Computed values

We ran PET-MAD, anharmonic (SCPH), static frequency at 300 K, on a structure that the potential relaxed and DFT didn't on K2AgCuO4 in Amm2 (temperature: 300) and found that its static SCPH frequency of the lowest zone-center optical mode at 300 K using an MLIP is 76 cm⁻¹.

When Fr2IBr5 in R-3m (temperature: 300) is calculated with PET-MAD, anharmonic (SCPH), static frequency at 300 K, on a structure that the potential relaxed and DFT didn't, the static SCPH frequency of the lowest zone-center optical mode at 300 K using an MLIP is 18 cm⁻¹.